Task: estimate the r2SCAN+rVV10 result for layered perovskite K2MgF4.
Answer: density 2.93 g/cm³, energy above competing phases -1 meV/atom and cohesive energy 4.47 eV/atom
Experiment gives it a density of 2.88 g/cm³ (pycnometry).

Q: What does r²SCAN give for B1 N1 Re1 Th1 (space group P4/nmm, no. 129)?
A: The density is 13.14 g/cm³, the energy above competing phases is 62 meV/atom, the cohesive energy is 7.05 eV/atom and the states at Fermi level is 0.36 per eV per atom.

Q: What does r²SCAN give for AuCu3-type YTl3 (space group Pm-3m, no. 221)?
A: The density is 11.01 g/cm³, the energy above competing phases is -22 meV/atom, the cohesive energy is 2.89 eV/atom and the states at Fermi level is 0.49 per eV per atom.

Q: What does r²SCAN give for Ac3 Al1 N1 (space group P4/mbm, no. 127)?
A: The density is 7.97 g/cm³, the cohesive energy is 4.48 eV/atom and the states at Fermi level is 0.452 per eV per atom.

Q: What does r²SCAN give for ε-HfH2?
A: The density is 11.60 g/cm³, the energy above competing phases is -50 meV/atom and the states at Fermi level is 0.15 per eV per atom.
Experiment gives it a density of 11.37 g/cm³ (tetragonal, 298 K).

Task: estimate the r²SCAN result for In3 La1 (space group Pm-3m, no. 221).
Answer: density 7.40 g/cm³ and states at Fermi level 0.51 per eV per atom

Q: What does r²SCAN give for CsCo2As2 (space group I4/mmm)?
A: The density is 6.20 g/cm³, the energy above competing phases is -34 meV/atom, the cohesive energy is 3.55 eV/atom and the states at Fermi level is 0.35 per eV per atom.

Task: estimate the r²SCAN result for LiTaF6 (space group R-3).
Answer: density 4.71 g/cm³, energy above competing phases -75 meV/atom and cohesive energy 5.34 eV/atom

Q: What does rev-vdW-DF2 give for Br2 I2 Pt1 (space group Cmmm, no. 65)?
A: The density is 6.64 g/cm³, the energy above competing phases is 92 meV/atom and the states at Fermi level is 0.50 per eV per atom.

Task: estimate the r²SCAN result for Ca2 Ir1 N2 Ni1 (space group Pmmm, no. 47).
Answer: density 6.37 g/cm³, energy above competing phases 7 meV/atom, cohesive energy 5.00 eV/atom and states at Fermi level 0.39 per eV per atom

Q: What does r2SCAN+rVV10 give for Br1 Cl1 (space group Cmcm, no. 63)?
A: The density is 3.41 g/cm³, the energy above competing phases is -10 meV/atom and the cohesive energy is 1.53 eV/atom.

Q: What does r²SCAN give for In2 Pt2 Sn1 Zn1 (space group P-4m2, no. 115)?
A: The density is 10.73 g/cm³, the energy above competing phases is 25 meV/atom, the cohesive energy is 4.02 eV/atom and the states at Fermi level is 0.36 per eV per atom.

Q: What does r²SCAN give for Ga3 Li2 O8 Sb1 (space group R-3m, no. 166)?
A: The density is 5.33 g/cm³, the energy above competing phases is 20 meV/atom and the cohesive energy is 4.67 eV/atom.

Q: What does r2SCAN+rVV10 give for Mg5 Sb2 Sn1 (space group R-3m, no. 166)?
A: The density is 3.89 g/cm³, the energy above competing phases is 11 meV/atom and the cohesive energy is 2.66 eV/atom.

Q: What does r2SCAN+rVV10 give for Ba2 Br1 Ir1 Pt1 (space group P-6m2, no. 187)?
A: The density is 8.14 g/cm³, the cohesive energy is 5.13 eV/atom and the states at Fermi level is 0.336 per eV per atom.

Task: estimate the r²SCAN result for Pb1 S1 Se1 Ta1 (space group P3m1, no. 156).
Answer: density 8.94 g/cm³, energy above competing phases 5 meV/atom, cohesive energy 4.95 eV/atom and states at Fermi level 0.37 per eV per atom

Task: estimate the r²SCAN result for Ge1 Ni1 P4 Si2 (space group I-42m, no. 121).
Answer: density 3.63 g/cm³ and cohesive energy 4.17 eV/atom

Task: estimate the r²SCAN result for C1 Hf2 Sn1 (space group R-3m, no. 166).
Answer: density 11.55 g/cm³, energy above competing phases 65 meV/atom, cohesive energy 6.67 eV/atom and states at Fermi level 0.44 per eV per atom
Experiment gives C1 Hf2 Sn1 (P63/mmc) a density of 11.8 g/cm³ (theoretical density from lattice parameters).

Task: estimate the r²SCAN result for Na2 Sr1 Zn1 (space group P4mm, no. 99).
Answer: density 2.47 g/cm³, energy above competing phases 105 meV/atom, cohesive energy 1.35 eV/atom and states at Fermi level 0.38 per eV per atom

Task: estimate the r²SCAN result for O28 Rb9 Tl7 V8 (space group P3m1, no. 156).
Answer: density 5.17 g/cm³, energy above competing phases 2 meV/atom and cohesive energy 4.88 eV/atom

Task: estimate the r2SCAN+rVV10 result for Au1 Cl4 Tl1 (space group C2/c, no. 15).
Answer: density 5.53 g/cm³, energy above competing phases -39 meV/atom and cohesive energy 2.69 eV/atom

Task: estimate the r²SCAN result for Be1 Nb1 Sc1 Si1 (space group Amm2, no. 38).
Answer: density 4.65 g/cm³, energy above competing phases 133 meV/atom, cohesive energy 5.22 eV/atom and states at Fermi level 0.52 per eV per atom

Task: estimate the r2SCAN+rVV10 result for Ga3 Ir2 (space group P-3m1, no. 164).
Answer: density 12.65 g/cm³, cohesive energy 5.26 eV/atom and states at Fermi level 0.546 per eV per atom

Task: estimate the r²SCAN result for Be4 Ge1 Ni1 (space group F-43m, no. 216).
Answer: density 4.96 g/cm³, energy above competing phases 230 meV/atom, cohesive energy 3.95 eV/atom and states at Fermi level 0.40 per eV per atom

Q: What does r²SCAN give for As2 Au4 Sr1 (space group R-3m, no. 166)?
A: The density is 11.54 g/cm³, the energy above competing phases is 125 meV/atom, the cohesive energy is 3.37 eV/atom and the states at Fermi level is 0.14 per eV per atom.

Q: What does r2SCAN+rVV10 give for Cu1 La2 Te4 (space group P21/m, no. 11)?
A: The density is 6.63 g/cm³, the energy above competing phases is 35 meV/atom, the cohesive energy is 4.60 eV/atom and the states at Fermi level is 0.07 per eV per atom.
When Cu0.5LaTe2 (alloy, orthorhombic, Pbcm) is measured, the density is 6.84 g/cm³ (X-ray density).

Q: What does r²SCAN give for S6 Sn2 Zr1 (space group C2/m, no. 12)?
A: The density is 3.93 g/cm³, the energy above competing phases is 43 meV/atom and the cohesive energy is 4.21 eV/atom.

Q: What does r2SCAN+rVV10 give for NiAs-type RhTe?
A: The density is 9.68 g/cm³, the energy above competing phases is 51 meV/atom, the cohesive energy is 4.48 eV/atom and the states at Fermi level is 0.59 per eV per atom.

Task: estimate the r²SCAN result for Cu3Au-type NaPb3.
Answer: density 9.09 g/cm³, energy above competing phases -25 meV/atom and states at Fermi level 0.50 per eV per atom

Q: What does GGA-PBEsol give for Al1 Ge2 Th2 (space group P4/mbm, no. 127)?
A: The density is 9.33 g/cm³ and the states at Fermi level is 0.65 per eV per atom.

Q: What does r²SCAN give for AgTaS3 (space group Cmcm)?
A: The density is 6.86 g/cm³, the energy above competing phases is 0 meV/atom and the cohesive energy is 4.74 eV/atom.
Measurements on AgTaS3 (phase not stated) find a density of 6.82 g/cm³ (orthorhombic, layered).

Q: What does r2SCAN+rVV10 give for Ag2ZnTeI2 (space group P3m1)?
A: The density is 5.73 g/cm³, the energy above competing phases is 49 meV/atom and the cohesive energy is 2.57 eV/atom.